MgO, Na$_{Mg}$–Va$_{O}$ center, charge +1, atom: Na with 5 O at 2.17 to 2.21 Å, part of the defect | HSE06 ΔSCF on r²SCAN geometries (remark: such values missed their lab check, which had only other elements) | Na 1s core-level shift with respect to Na_Mg in the -1 charge state 1.53 eV
elementary step HCHO(ad) → HCO(ad) + H(ad) on acac-modified Rh(111) (ligand density 1.9 nm⁻²), 1.57 nm² cell, acac: acetylacetonate | rev-vdW-DF2 (remark: this method missed its lab check on clean surfaces' barriers; the clean surface's cell may differ in width) | E$_{TS}$(covered) − E$_{TS}$(clean), both relative to the gas phase 0.01 eV
MFM capacitor at V = 0 (film: Pca21 ZrO$_{2}$ (001), both electrodes: Ti (0001)), abrupt-interface single-domain slab with 8 cation planes, film lattice imposed in plane on hcp Ti, zero of polarization at cubic fluorite | LDA on r²SCAN+rVV10 geometries (remark: the same calculation in HSE06 missed its lab check; the film became distorted at an interface) | n-type Schottky barrier with polarisation pointing away from the interface 0.64 eV | Schottky barrier for electrons Φ$_{Bn}$ (P toward the contact) 0.34 eV
the reaction SiH3Br* → SiH2Br* + H* on Si-terminated HfSi(210) (axes b < c < a) | rev-vdW-DF2 (remark: this method missed its lab check; it probably has a faster way to split) | E$_{TS}$ − E$_{IS}$, with the adsorbed reactant as initial state 0.35 eV | E$_{TS}$ − E(gas-phase reactant) -1.41 eV
clean Ge(001)-2×1, reaction P (second layer) + Ge (top layer) → P (top layer) + Ge (second layer) (direct exchange between the top two layers; the two bonded atoms swap places directly, with no adatom or vacancy to help), 2.56 nm² cell | transition-state theory on HSE06-D3(BJ)//r²SCAN+rVV10 (remark: not checked against measurements; its electronic state is in doubt; the reference surface relaxed to a lower form) | log10 k (k in s⁻¹) at 300 °C -1.9 | log10 k (k in s⁻¹) at 400 °C 0.4 | log10 k (k in s⁻¹) at 500 °C 2.1
pyridine adsorbed on Pt(111), with a quarter layer of O in fcc hollows (2×2), non-dissociative adsorption, θ = 0.94 nm⁻² | r²SCAN+rVV10 (remark: not checked against measurements; at best metastable, as a reacted form is lower in r2SCAN+rVV10) | adsorption energy (negative if bound) -1.45 eV
amorphous In-Ga-Zn oxide (In:Ga:Zn = 10:1:1), O atom (bonded to 4 In at 2.09 to 2.25 Å), defect-free, quenched sample 7 | LAK on r²SCAN geometries (remark: such values missed their lab check; a learned potential made the glass) | nuclear quadrupole coupling constant C_Q of ¹⁷O -3.61 MHz
OH-terminated m-ZrO$_{2}$($\bar{1}$11) (4.5 bridging OH nm⁻²), surface O atom (bonded to 2 Zr; 0.4 Å below the adsorbate-free surface's top heavy atom) beside the adsorbed product of the step O-H* + (O)2Zr(C5H5)(NMe2)* → (O)3Zr(C5H5)* + HNMe2 (earlier: ZrCp(NMe2)3 binds at O-H and loses NMe2 as HNMe2, then the grafted group loses NMe2 as HNMe2 to another O-H), adsorbed at a surface density of 0.75 × 10¹⁴ per cm² | PBEsol ΔSCF on r²SCAN+rVV10 geometries (remark: its lab check passed, but had no case like this; the product may have lower forms) | O 1s core-level binding energy (CLBE, from the surface's pre-adsorption vacuum level, aligned to one measured peak) 533.87 eV | O 1s BE shift from the substrate signal -0.96 eV
elementary step Ru(CO)$_{5}$* → Ru(CO)$_{4}$* + CO* on Ru(0001) at an H precoverage of 10.1 nm⁻², periodic surface cell of 1.59 square nanometres | harmonic transition-state theory on optB88-vdW//rev-vdW-DF2 (remark: the same calculation in rev-vdW-DF2 missed its lab check on clean surfaces' barriers; the search may have missed a lower arrangement of the layer; may be too fast, as any rise to the separated fragments isn't counted) | base-10 logarithm of the reaction probability per incident gas molecule at 300 °C, if not blocked by the layer 0.0
amorphous HfO$_{2}$ on an amorphous InGaZn$_{4}$O$_{7}$ substrate, O atom (bonded to 1 H at 0.97 Å and 2 Hf at 2.13 to 2.18 Å; bonded to the added H; 4.4 Å into the amorphous HfO2 from the interface) at an O vacancy with added H (charge +3; 5.1 Å into the amorphous HfO2 from the interface) in a stack | PBEsol ΔSCF on HSE06 geometries (remark: atoms' shifts narrowly missed their lab check; one small model of the interface; includes a wider rearrangement of the stack; atoms move off their sites; the passivant doesn't stay bonded at the defect; the defect has rebonded away from its first site) | O 1s BE shift (reference: mean peak position inside the amorphous HfO$_{2}$, defect absent) 1.97 eV | initial-state O 1s CLS vs. the mean line of the defect-free a-HfO$_{2}$ interior 1.24 eV | O 1s CLS, screening part (ref. mean line inside defect-free a-HfO$_{2}$) 0.73 eV
bare anatase-phase TiO$_{2}$ (101) substrate, surface Ti atom (bonded to 5 O, and to O of the adsorbate; 0.7 Å below the adsorbate-free surface's top heavy atom; one of 3 alike) beside the adsorbed product of the step Ti(OiPr)4 → Ti(OiPr)3* + OiPr*, adsorbed at a surface density of 0.86 × 10¹⁴ per cm² | r²SCAN+rVV10 (remark: the product may have lower forms) | Ti-O bond length (min) 1.83 Å | maximum Ti–O bond length 2.08 Å | length of the Ti-O bond to the adsorbed species 2.16 Å
Ta_1 on monolayer WSe$_{2}$ | HSE06+D3(BJ)//r²SCAN+rVV10 (remark: the same calculation in r2SCAN+rVV10 missed its lab check on metal adatoms; the adatom is metastable, as it's lower once it enters or rearranges the surface) | E$_{ads}$ (vs. isolated atom, negative = bound) -1.980 eV